{"compound": "Sr2Au4ZnAgAl4", "space_group": "C2/m", "system": "at 1 GPa", "method": "r²SCAN", "lattice parameter along the a axis [Å]": 16.71, "lattice parameter b [Å]": 4.388, "unit cell dimension c [Å]": 7.598, "mass density [g/cm3]": 8.319, "avg. NN distance rNN [Å]": 2.717, "distance from aluminum to the closest atom in its first coordination shell [Å]": 2.529}
{"compound": "KHS", "space_group": "P21/m", "method": "AM05", "remark": "without LO-TO splitting", "highest phonon wavenumber at q = 0 (without LO–TO splitting) [cm-1]": 2578}
{"compound": "CdZnSi2Sb3P", "space_group": "P1, no. 1", "method": "r²SCAN", "CBM effective mass [m0]": 0.20}
{"compound": "LiRh2Sn", "space_group": "Fm-3m", "method": "PET-OMat-S (machine-learned potential)", "volume per atom [A^3/atom]": 14.9}
{"compound": "HgZn3S4", "space_group": "Cm, no. 8", "method": "r2SCANh", "theoretical band-gap energy [eV]": 2.21}
{"compound": "Lu2O2Te", "space_group": "P-3m1, no. 164", "system": "+1% isotropic strain within the (10-10) plane", "method": "GGA-PBEsol", "remark": "without LO-TO splitting", "highest phonon wavenumber at q = 0 (without LO–TO splitting) [cm-1]": 457}
{"compound": "Ba2Sr2Cd4Si3Ge", "space_group": "I4mm, no. 107", "method": "r2SCAN+SOC", "heat of formation [eV per atom]": -0.42}
{"compound": "SrTiPt", "space_group": "P4/nmm, no. 129", "method": "r²SCAN", "heat of formation [eV per atom]": -0.73}
{"compound": "Mn3Sn", "space_group": "Fm-3m, no. 225", "method": "r²SCAN", "remark": "not the ground state", "net spin moment [μ_B/atom]": 2.78}
{"compound": "MgHgS2", "space_group": "I41/amd", "method": "BEEF-vdW", "lowest q = 0 optical phonon frequency ν_opt (minus sign if imaginary) [cm-1]": 41.94}
{"compound": "Lu2Cl3I3", "space_group": "P-6, no. 174", "method": "PET-MAD-S 1.6 (machine-learned potential)", "bulk modulus K [GPa]": 14}
{"compound": "alpha-cristobalite GeO2", "system": "+2.25% uniaxial deformation along [100], cell otherwise fixed", "method": "HSE", "theoretical direct band gap [eV]": 5.525, "experiment": "unstrained GeO2 (rutile, P42/mnm): band gap = 4.68 eV"}
{"compound": "Ag2Ga2STe3", "space_group": "C2, no. 5", "method": "HSE", "remark": "without LO-TO splitting", "highest phonon wavenumber at q = 0 (without LO–TO splitting) [cm-1]": 318}
{"compound": "Sc2O3", "space_group": "P63/mmc, no. 194", "method": "MS-PBEl", "theoretical direct band gap [eV]": 3.608, "experiment": "Sc2O3 (Ia-3): band gap = 6.0 eV (approximate)"}
{"compound": "NbOsBi", "space_group": "F-43m, no. 216", "system": "constrained to the NbOsSb lattice", "method": "PET-OMat-S (machine-learned potential)", "remark": "without LO-TO splitting", "highest phonon wavenumber at q = 0 (without LO–TO splitting) [cm-1]": 199}
{"compound": "Mn2OsSi", "space_group": "Pmmm, no. 47", "system": "+2.4% isotropic strain within the (100) plane", "method": "DFT-LDA", "remark": "doubtful", "net spin moment [μ_B/atom]": 0.50}